Computed values

Formula & Symmetry & Method & Result \\
\hline
TiClI$_2$ & Ama2, orthorhombic & rVV10 & D(E) averaged from about 0.4 eV below to about 0.4 eV above E$_F$ 0.934 states/eV per atom; spin polarization around the Fermi energy 24.41 %; largest local spin magnetic moment μ$_{spin}$ 0.147 μB \\
Ta$_2$MnAu$_9$ & P4/mmm, tetragonal & GGA-PBEsol & atomic volume 17 A^3/atom \\